Computed values

Within TASK, V_P near the interface of an Al2O3 layer on the In-terminated InP(001) surface (site 2.0 Å inside InP from interface 1, where the upper (001) face of InP, terminated by cations, meets Al2O3, with 4 In nearest neighbours) (remark: one site in one model; a metastable level in HSE06; the same calculation in HSE06 missed its lab check) is found to have an ε(+3/+2) − E_VBM, InP of 0.13 eV.